Calculated properties

compound, space group, case, method, magnetic moment per atom [μB/atom]
CrHfAs₂, "P-3m1, no. 164", +1% (0001) biaxial strain, r2SCAN+SOC, 0.00